Computed values

Task: estimate the PBEsol (partly with r2SCAN force constants) + T-matrix and Boltzmann transport result for a substitutional N impurity at the O site in ZnInGaO4 in #160 (ordered crystal model, O site in a 3 Ga/1 Zn coordination shell, defect charge q = -1, N_def = 1×10^20 cm^-3, phonon-electron scattering omitted) (remark: the same calculation in r2SCAN missed its lab check on dopants that give free carriers; the defect's scattering is probably a little low; the real, disordered material conducts heat much less well).
Answer: mean inverse phonon lifetime at 0.5 THz from defect-induced force-constant changes alone 0.0053 ns⁻¹, mean inverse phonon lifetime at 1 THz from defect-induced force-constant changes alone 0.077 ns⁻¹, mean inverse phonon lifetime at 1.5 THz from defect-induced force-constant changes alone 0.39 ns⁻¹, mean inverse phonon lifetime at 2 THz from defect-induced force-constant changes alone 2.3 ns⁻¹, mean inverse phonon lifetime at 3 THz from defect-induced force-constant changes alone 9.1 ns⁻¹ and mean inverse phonon lifetime at 4 THz from defect-induced force-constant changes alone 17 ns⁻¹

Q: What does r2SCAN+rVV10//rev-vdW-DF2 give for the reaction Al(CH3CH(CH2)CH3)2(Cp)* → Al(CH3CH(CH2)CH3)2* + (Cp)* on Al-terminated Al3Ta(110) (remark: this method puts whole depositions too far uphill)?
A: The reaction energy with each species adsorbed separately is -0.60 eV.

Q: What does B2GP-PLYP-D3(BJ)//ωB97X-D3(BJ) give for the gas-phase dissociative electron attachment e⁻ + TaCl4(NEtMe) → TaCl3(NEtMe) + Cl⁻ (remark: not checked against measurements)?
A: The thermodynamic energy threshold E_thr at 0 K is 0.39 eV.

Task: estimate the scalar-relativistic Hartree-Fock result for an isolated pair of neutral Sb and Xe atoms (lowest electronic state found, relative to the separate atoms) (remark: not checked against measurements).
Answer: interatomic potential at 0.35 Å 9916.3 eV, interatomic potential at 0.4 Å 6968.5 eV, interatomic potential at 0.45 Å 5031.2 eV, interatomic potential at 0.5 Å 3725.4 eV, interatomic potential at 0.6 Å 2102.6 eV and interatomic potential at 0.7 Å 1259.0 eV

Q: What does r2SCAN+rVV10 give for TiCl4 on p(2×2)-O/Ru(0001), 0.25 ML O in hcp hollows (molecularly adsorbed at 0.99 per nm²) (remark: not checked against measurements; partly dissociated, with a bond stretched by over 18%; at best metastable, as a reacted form is lower in r2SCAN+rVV10; a bond of the surface opens)?
A: The adsorption energy, negative when adsorption is favourable is -2.87 eV.

Task: estimate the transition-state theory on ωB97M-V//r2SCAN+rVV10 result for the reaction Si-H* + Ru(tmm)(CO)3 → Si-Ru(CO)3(tmm·H)* (Ru(tmm)(CO)3 = tricarbonyl(trimethylenemethane)ruthenium) on dimerized Si(100)-(2×1) surface saturated with one H atom per dimer atom (1.18 nm² slab cell, gas phase at 10 Pa) (remark: r2SCAN+rVV10 missed its lab check on sticking probabilities; from a constrained structure, not a true saddle; the product can fall back, so it assumes a further step that takes 1 s; with estimated vibrations).
Answer: log10(net TOF / s⁻¹) at 150 °C, without competing reactions -16.2, log10(net TOF / s⁻¹) at 250 °C, without competing reactions -13.0, log10(net TOF / s⁻¹) at 350 °C, without competing reactions -10.7 and log10(net TOF / s⁻¹) at 450 °C, without competing reactions -9.2

Task: estimate the r2SCAN result for the exchange of a solute Cu atom with a neighboring Al vacancy in Al in #225 (migration path of 2.83 Å, initial-to-final site vector (0, 0.5, 0.5) in crystal coordinates) (remark: not checked against measurements).
Answer: migration barrier 0.61 eV

Task: estimate the HSE06 + transition-state theory with a kT/h prefactor result for a Si dangling bond (backed by two Si and one O) near the interface of SiO2 on Si0.75Ge0.25(001) strained to Si (0.7 Å into the Si0.75Ge0.25 from interface 2, total charge 0, reaction: Si-H + H′2 → Si-H′ + HH′) (remark: one path at one site in one model; this method missed its lab check).
Answer: log10(k_forward [s⁻¹]), ZPE included, at 125 °C -4.5 and log10(k_forward [s⁻¹]), ZPE included, at 400 °C 2.8

Q: What does DLPNO-CCSD(T)/CBS//B3LYP-D4 plus ωB97M-V/SMD solvation give for Si–O bond cleavage in Si(OH)F2-OSiH3 (a cluster model of SiO2) by F⁻ in aqueous solution (2 additional explicit water molecules, 1 M etchant, associative mechanism) (remark: this method missed its lab check)?
A: The maximum Gibbs energy rise from the reactants or any minimum to a later transition state at 25 °C is 86.9 kJ/mol and the decadic logarithm of the Eyring–Polanyi rate per bond in s⁻¹ at 25 °C with etchant at 1 mol dm⁻³ is -2.4.

Q: What does B3LYP-D4/C-PCM with no outer waters give for [Pd(C6H4N3)(H2O)3]⁺(aq) (square planar, singlet, ligand bound by 1 ring N; ligand, in any protonation state: benzotriazole)?
A: The Pd–N_ring bond distance is 1.953 Å, the shortest Pd–OH2 bond length is 2.056 Å and the largest Pd–Ow bond distance is 2.088 Å.

Task: estimate the harmonic transition-state theory on RPBE//rev-vdW-DF2 result for the reaction CH3CH2C* → CH3CHC* + H* on Mo/Si-terminated tetragonal MoSi2(110).
Answer: log10 of the rate constant of the forward reaction in s⁻¹ at 200 °C 6.0, log10 of the rate constant of the forward reaction in s⁻¹ at 300 °C 7.1, log10 of the rate constant of the forward reaction in s⁻¹ at 400 °C 7.9 and log10(k_rev/s⁻¹) at 300 °C, per site at unit coverages 10.4

Q: What does harmonic transition-state theory on rev-vdW-DF2 give for the reaction Ni(tmeda)Cl2* + Si* → Ni(tmeda)Cl* + SiCl* on Si-terminated NiSi2(111) (tmeda: tetramethylethylenediamine) (remark: this method missed its lab check on barriers; further bonds break past the saddle)?
A: The log10 of the site-normalized forward rate constant in s⁻¹ at unit coverages, 200 °C is 5.1, the log10 of the site-normalized forward rate constant in s⁻¹ at unit coverages, 300 °C is 6.5, the log10 of the site-normalized forward rate constant in s⁻¹ at unit coverages, 400 °C is 7.4 and the log10(k_rev/s⁻¹) at 300 °C, per site at unit coverages is -4.2.

Task: estimate the LDA result for lanthanum-doped Al0.67Sc0.33N, hexagonal BN-like polymorph with planarity enforced, 16.7% cation-site doping (in-plane lattice fixed to that of wurtzite (0001) at +1% biaxial strain, one Al24Sc16La8N48 special quasirandom structure) (remark: not checked against measurements).
Answer: a-axis length 3.426 Å and lattice constant c 4.646 Å

Task: estimate the ωB97M-V/SMD//B3LYP-D4 result for the aqueous cleavage of the Ge-Ge bond of Ge(GeH3)(OH)2-GeH3 (a cluster model of germanium) by acid hydrolysis with H3O⁺ (3 additional explicit water molecules, 1 M etchant, direct pathway without adduct formation) (remark: this method missed its lab check; probably too high, as the hydronium must stay beside the bond; ωB97M-V's barriers for Ge and SiGe are far above those from measured etch rates).
Answer: maximum Gibbs energy rise from the reactants or any minimum to a later transition state at 25 °C 174.8 kJ/mol, decadic logarithm of the Eyring–Polanyi rate per bond in s⁻¹ at 25 °C with etchant at 1 mol dm⁻³ -17.8 and decimal logarithm of the second-order Eyring rate coefficient per bond in dm³ mol⁻¹ s⁻¹ at 25 °C and infinite dilution -17.8

Q: What does DD-RSH-CAM give for a substitutional Fe impurity at the Al site in YAl3N4 in #8 (ordered alloy, Wyckoff position 2a, coordinated by 4 N at an average distance of 1.96 Å) (remark: this method missed its lab check on levels)?
A: The emission linewidth at 300 K for hole capture by the -1 charge state is 0.62 eV.

Task: estimate the r2SCAN+rVV10 result for a single Ru adatom on Mo(110) with Ge in a quarter of its top layer (remark: this method missed its lab check on metal adatoms; the added element's arrangement is assumed).
Answer: ΔE_ads from the free atom (negative = exothermic) -5.420 eV

Task: estimate the PBEsol result for diffusion of the Si vacancy along the coincidence interface of tetragonal MoSi2(110) with Ta-terminated WC-type TaN(0001) (4:9 coincidence cell, rotation angle 0.1°, TaN strained by 2.8% and 2.5%) (remark: the same calculation in r2SCAN missed its lab check; an idealized interface).
Answer: barrier height for diffusive migration along [-111] 1.22 eV, Em (in-plane, ⊥ [-111]) 1.47 eV, minimum migration barrier over directions, relative to the bulk value 0.64 eV and migration barrier in the easiest direction minus the bulk's, plus the segregation energy -1.17 eV

Task: estimate the detailed balance with unit sticking on r2SCAN+rVV10//rev-vdW-DF2 result for O2 adsorbed on Si-terminated ZrSi2(021) (axes c < a < b) (remark: the same calculation in rev-vdW-DF2 missed its lab check on binding energies; some starts fell apart, so it may be short-lived).
Answer: log10(kd/s⁻¹) for desorption at 200 °C -13.4, log10(kd/s⁻¹) for desorption at 300 °C -8.2 and log10(kd/s⁻¹) for desorption at 400 °C -4.6

Q: What does CCSD(T)//ωB97X-D3(BJ) give for the gas-phase dissociative electron attachment e⁻ + SiH(NEt2) → Si(NEt2) + H⁻ (remark: not checked against measurements)?
A: The thermodynamic energy threshold E_thr at 0 K is 2.51 eV.

Task: estimate the rev-vdW-DF2 result for the reaction Rh(cod)(Cp)* + O* → Rh(cyclo[CH2CH2CHCHCH2CHCHCH])(Cp)* + OH* on Rh(211) (cod: 1,5-cyclooctadiene).
Answer: TS C···H distance (bond cleavage) 1.40 Å, r(H···O) of the newly forming bond in the transition structure 1.31 Å, rigid-slab imaginary frequency at the first-order saddle point, given as a positive number 1423 cm^-1, net QTAIM charge on the adsorbate in the transition state -0.76 e and zero-point energy contribution to the forward activation barrier -0.15 eV

Q: What does r2SCAN-D4/SMD//B3LYP-D4 with no outer waters give for the complex formation step CH5N + [Fe(H2O)6]³⁺ ⇌ [Fe(CH5N)(H2O)5]³⁺ + H2O in aqueous medium (ligand, in any protonation state: methylamine) (remark: the same calculation in ωB97M-V/SMD missed its lab check; the method's mean absolute error on like measurements is 8.8 log units)?
A: The log K for binding at 25 °C is 6.7.

Task: estimate the PW6B95-D3(BJ)//ωB97X-D3(BJ) (ωB97X-V for some structures) result for the gas-phase oxidative addition Ru(PhEt) + SiH4 → RuH(PhEt)(SiH3) (PhEt: ethylbenzene) (remark: the same calculation in ωB97M-V missed its lab check on transition metals' reaction enthalpies).
Answer: enthalpy change from reactants to products at 298 K -172.7 kJ/mol

Q: What does r2SCAN-D4//ωB97X-D3(BJ) give for the gas-phase ion-pair formation e⁻ + Al(EtCp)Me → AlMe⁺ + EtCp⁻ + e⁻ (remark: not checked against measurements)?
A: The thermodynamic energy threshold E_thr at 0 K is 8.13 eV.

Task: estimate the harmonic transition-state theory on rev-vdW-DF2 result for the loss of one H atom from adsorbed CH3C(CH2)CH2 to the Al/Sc-terminated Al3Sc(111) surface, leaving CH3C(CH)CH2* and H* (remark: this method missed its lab check on barriers).
Answer: log10 of the rate constant of the forward reaction in s⁻¹ at 200 °C 4.9, log10 of the rate constant of the forward reaction in s⁻¹ at 300 °C 6.2, log10 of the rate constant of the forward reaction in s⁻¹ at 400 °C 7.2 and log10(k_rev/s⁻¹) at 300 °C, per site at unit coverages 3.1